When ErZnSn (space group P6_3/mmc, no. 194) is calculated with PBEsol+U, the density of states N(E) averaged over approximately E_F ± 0.2 eV is 1.379 states/eV per atom, the spin polarization near the Fermi level is -67.36 % and the maximum local spin moment is 2.966 Bohr magnetons.

When C18H16Cl2N4O2Te2 (space group P-1, no. 2) is calculated with rVV10 (remark: without LO-TO splitting), the top zone-centre optical mode is 3215 cm^-1.

We ran r2SCAN0 on KBr3 (space group R-3m) and found that its volume is 46 Å^3/atom.

When Mg2HgS2Te (space group Cmc2_1, no. 36) is calculated with r²SCAN, the ΔE_f is -1.0 eV atom⁻¹.

When SnGe2SeTe2 (space group P-3m1) (+3% biaxial strain in the (11-20) plane) is calculated with GGA-PBEsol, the volume is 27 Å^3/atom.

We ran HSE on HgZn2S2Se (space group P3m1, no. 156) and found that its calculated E_g is 1.1 eV.

When manganese disulfide (space group R-3m, no. 166) is calculated with DFT-LDA, the density of states N(E) averaged over approximately E_F ± 0.2 eV is 0.574 states/eV per atom, the spin polarization near the Fermi level is -15.54 % and the maximum local spin moment is 2.630 Bohr magnetons. In experiments on MnS2 (pyrite, Pa-3), the ordered moment is 5 μB (for Mn).

We ran r²SCAN on Sc5Ag4In (space group P4/mmm, no. 123) and found that its volume is 20 Å^3/atom.

When InBi2 (space group P6/mmm, no. 191) (uniaxial strain ε = +0.8% along [1-100]) is calculated with PET-OMAD-S (machine-learned potential), the elastic strain energy is 0.052 meV atom⁻¹ and the longitudinal stress in uniaxial tension (+) or compression (−) is 0.078 GPa.

When MgSn2PbTe4 (space group P2/m, no. 10) is calculated with WC, the ΔE_f is -0.5 eV atom⁻¹.

When SnHg3S4 (space group P-43m, no. 215) ((001)-plane biaxial strain: -1%) is calculated with PET-OMAD-S+D3(BJ) (machine-learned potential), the volume is 26 Å^3/atom.

We ran BEEF-vdW on Li6AsBi (space group P-6m2) and found that its lowest q = 0 optical phonon frequency ν_opt (minus sign if imaginary) is -250.6 cm^-1.